Simulation summary

[LAK ΔSCF on r²SCAN geometries] amorphous ternary oxide containing indium and gallium in a mole ratio of 1 to 2, Ga atom (neighbours O at 1.90, 1.91, 1.98, 2.00, 2.14 and 2.33 Å; nearest metal Ga at 2.99 Å), quenched structure 2, no defects (remark: not checked against measurements; a learned potential made the glass): E_B(Ga 2p) − ⟨E_B(Ga 2p, defect-free film)⟩ = -0.11 eV